First-principles data

Zr4CoRu3 (P4/mmm, tetragonal) / r2SCAN / optical reflectivity R at 450 nm 49 % / optical reflectivity R at 550 nm 49 % / optical reflectivity R at 633 nm 51 % / optical reflectivity R at 650 nm 52 %